Computed values

* TlAsS3 (Immm): r²SCAN+rVV10 magnetization M 0.00 μB/atom
* Rh2In3Sb (I-4m2): r2SCAN magnetization M 0.00 μB/atom
* Ni3Ga2Sb (P6/mmm): LDA magnetization M 0.00 μB/atom
* SrHf12C3N12 (C2/m): r2SCAN magnetization M 0.00 μB/atom
* HfGaAlSi (I-4m2): r2SCAN magnetization M 0.00 μB/atom
* Ti5PtZn2 (P-4m2): r2SCAN (remark: the magnetic order is undecided) magnetization M 0.00 μB/atom
* BaYSc4Te8 (P2/m): r2SCAN magnetization M 0.00 μB/atom
* LiBeVO4 (I-4): r²SCAN+U magnetization M 0.00 μB/atom
* Sr4SnSi3N8 (P1): r2SCAN magnetization M 0.00 μB/atom
* thallium lead trichloride (TlPbCl3) (Pnma): r2SCAN magnetization M 0.00 μB/atom
* ordered Rb0.5Na0.5InO2 (R-3m): r2SCAN magnetization M 0.00 μB/atom
* La4W6O23Te (P1): HSE06 magnetization M 0.00 μB/atom